Compound & Space group & System & Method & Result \\
\hline
In$_3$Te$_4$ & R$\bar{3}$m, no. 166 & -1.6% uniaxial strain parallel to [1$\bar{1}$00] & r2SCAN+D3(BJ) & density of states within about 0.2 eV of the Fermi level 0.192 states/eV per atom; energy relative to the unstrained cell 1.554 meV/atom; uniaxial stress, positive in tension -1.024 GPa \\
FeNi6Ge & P4/mmm & - & LDA & density of states within about 0.2 eV of the Fermi level 0.784 states/eV per atom; spin polarisation near the Fermi level -34.07 %; largest spin moment on one atom 2.761 μB \\
Cu$_3$AsTe$_4$ & I$\bar{4}$2m, no. 121 & - & HSE & density of states within about 0.2 eV of the Fermi level 0.136 states/eV per atom \\
Nb3Au & Pm-3n & -0.75% uniaxial strain along [001] & GGA-PBEsol & density of states within about 0.2 eV of the Fermi level 1.427 states/eV per atom; energy relative to the unstrained cell 1.059 meV/atom; uniaxial stress, positive in tension -2.414 GPa \\